First-principles data

HSE06 gives Ag$_6$Cu$_2$Ti (space group Immm, no. 71) (remark: doubtful: it includes the strain energy of another functional's geometry) a ΔE$_{mix}$ vs. I4/mmm TiCu$_8$ and I4/mmm TiAg$_8$ of 35.55 meV per atom.